monoclinic Pb2Te3 (C2/c)
functional: r2SCAN+rVV10
Pugh's ratio B/G: 2.24
longitudinal sound velocity vL: 2.52 km s⁻¹
sound velocity vT (shear mode): 1.33 km s⁻¹
Debye velocity: 1.49 km s⁻¹
T_Debye: 137 K
theoretical minimum κL: 0.27 W/mK

trigonal BaAgScF6 (P-31c)
functional: DFT-r2SCAN
in-plane electron effective mass m*ab: 0.64 m0
electron effective mass along [001]: 0.71 m0

CaLaInSn (Pmmm)
functional: DFT-r2SCAN
unscreened intraband plasma energy: 3.70 eV
unscreened plasma energy (minimum over polarisation directions): 3.51 eV
lowest plasmon energy: 11.90 eV
LSPR quality factor −ε′/ε″ (λ = 633 nm): 0.18
total solar absorptance of an opaque surface: 42 %
T_vis of a 10 nm film: 28 %

hexagonal CaYGa (P6_3/mmc)
functional: DFT-r2SCAN
volume per atom: 26.0 Å³/atom

triclinic C20H20CdN2O8 (P-1)
functional: r2SCAN+rVV10
elastic stiffness C11: 25.7 GPa
elastic stiffness C12: 12.2 GPa
elastic stiffness C13: 16.1 GPa
elastic stiffness C22: 23.2 GPa
elastic stiffness C23: 22.0 GPa
elastic stiffness C33: 66.4 GPa

tetragonal Zr2NbRu5Si2 (P4/mbm)
functional: DFT-r2SCAN
principal EFG component Vzz at the Zr site: -3.36 ×10²¹ V/m²
Zr quadrupolar asymmetry parameter ηQ: 1
magnitude of CQ(Zr): 14.3 MHz
highest NQR transition frequency for Zr: 3.78 MHz
principal EFG component Vzz at the Nb site: -0.32 ×10²¹ V/m²
Nb quadrupolar asymmetry parameter ηQ: 0.00

rhombohedral Ac2GeAt2 (R-3m)
functional: r2SCAN+rVV10
in-plane (ab) hole effective mass: 0.60 m0
effective mass of holes in the c direction: 12 m0

tetragonal Y2Pt3ZnSi4 (P-4m2)
functional: DFT-r2SCAN
real permittivity ε′ at 633 nm: 0.49
imaginary relative permittivity (2nk) at 633 nm: 12

Cu2MgAlS4 (I-42m)
functional: DFT-r2SCAN
ωp: 1.83 eV
Fermi velocity vF (rms): 2.33 ×10⁵ m/s
product of electrical resistivity ρ and carrier mean free path λ: 37.6 ×10⁻¹⁶ Ω m²
minimum plasma energy ħω_p: 1.11 eV
plasma frequency along the direction where it is highest: 2.10 eV
ρ × λ (best axis): 29.1 ×10⁻¹⁶ Ω m²

C5H11F4N2P (P-1)
functional: r2SCAN+rVV10
average volume of carbon atoms by Bader partitioning: 8.1 Å^3
average volume of hydrogen atoms by Bader partitioning: 6.0 Å^3
average volume of phosphorus atoms by Bader partitioning: 3.0 Å^3
average volume of nitrogen atoms by Bader partitioning: 10.6 Å^3
average volume of fluorine atoms by Bader partitioning: 14.2 Å^3

LiAsF6·H2O (Imma)
functional: DFT-r2SCAN
elastic stiffness C11: 50.0 GPa
elastic stiffness C12: 17.7 GPa
elastic stiffness C13: 11.0 GPa
elastic stiffness C22: 66.2 GPa
elastic stiffness C23: 13.5 GPa
elastic stiffness C33: 34.6 GPa

monoclinic MgSc3Hf2N6 (C2/m)
functional: DFT-r2SCAN
remark: metallic, and in good metals electrons carry most of the heat
Pugh's ratio B/G: 1.29
longitudinal sound velocity vL: 7.87 km s⁻¹
sound velocity vT (shear mode): 4.85 km s⁻¹
Debye velocity: 5.35 km s⁻¹
T_Debye: 710 K
theoretical minimum κL: 1.9 W/mK

trigonal InCrMo2O8 (P-3m1)
functional: r2SCAN+U
volume per atom: 16.7 Å³/atom

tetragonal La2PdPt4Ge3 (P-4m2)
functional: DFT-r2SCAN
Pt 5d orbital occupancy per atom: 9.0
DOS-weighted average of E − EF over occupied Pt 5d states: -3.69 eV
Ge 4s orbital occupancy per atom: 1.4
DOS-weighted average of E − EF over occupied Ge 4s states: -9.19 eV
Ge 4p orbital occupancy per atom: 2.8
DOS-weighted average of E − EF over occupied Ge 4p states: -3.80 eV

orthorhombic Mg2AuZn3 (Fmmm)
functional: DFT-r2SCAN
5d-projected local density of states at the Fermi level per eV per gold atom: 0.039
3d-projected local density of states at the Fermi level per eV per zinc atom: 0.004

rhombohedral KPrS2 (R-3m)
functional: r2SCAN+rVV10
elastic stiffness C11: 93.2 GPa
elastic stiffness C12: 25.7 GPa
elastic stiffness C13: 25.3 GPa
elastic stiffness C33: 64.7 GPa
elastic stiffness C44: 27.9 GPa
elastic stiffness C14: 9.4 GPa